* a single Co adatom at an A step (with a square microfacet) of Mg(0001): r2SCAN+rVV10 (remark: the adatom is metastable, as it's lower once it enters or rearranges the surface) closest Mg contact distance at the base of the step 2.60 Å, magnitude of the Hirshfeld spin moment at the step's foot 2.01 Bohr magnetons